Simulation summary

HSE06 run on tetragonal copper zinc oxide (Cu2Zn3O5) (space group I-4m2), temperature: 300 finished: HSE06 four-phonon scattering fraction for heat-carrying modes at 300 K = 8 %, mean free path above which phonons carry half of the heat at 300 K (Boltzmann transport, HSE06) = 42.8 nm